| crystal | space group | functional | quadrupole coupling size (Cr) [MHz] | highest NQR line (Cr) [MHz] |
|---|---|---|---|---|
| LaCrSi₂ | Cmcm | DFT-r2SCAN | 5.01 | 2.52 |